Computed values

Cu substitution for Si at the Si-terminated NiSi<sub>2</sub>(111) ∥ Ti-terminated TiN(111) CSL interface (solute substitution for Si at a distance of 2.6 Å from the interface plane, one solute per 0.88 nm², 7:12 surface-cell coincidence, 10.9° rotation, strain on TiN -2.8% and -2.8%) was studied in r2SCAN (remark: not checked against measurements; an idealized interface, with no sites tried inside the TiN), where its ΔE<sub>seg</sub> from a substitutional site in bulk NiSi<sub>2</sub> (negative = attractive) equals 0.49 eV. The Ti<sub>Si</sub>-C<sub>i</sub> associate in 4H-SiC (4H polytype, charge +1, spin 1/2, on the quasi-cubic site of Si, about Cs symmetry, nucleus: Ti with 6 C at 1.98 to 2.59 Å, part of the defect, 2.31 Å from the atom with the most spin) was studied in HSE06 (remark: this charge is never the stable one), where its N↑ − N↓ in the atom's Voronoi cell equals 0.290 electrons, its spin-up minus spin-down s occupation in the atom's PAW sphere equals 0.001 electrons, its spin-up minus spin-down p occupation in the atom's PAW sphere equals 0.004 electrons and its d contribution to the site's PAW-sphere spin magnetisation equals 0.276 electrons.